WC gives cubic TaCrSrBaO$_{6}$ (space group F-43m) (remark: not the ground state; doubtful: it includes the strain energy of another functional's geometry) an excess enthalpy over a mechanical mixture of I4/m Sr$_{2}$CrTaO$_{6}$ and I4/m Ba$_{2}$CrTaO$_{6}$ of 7.689 meV per atom.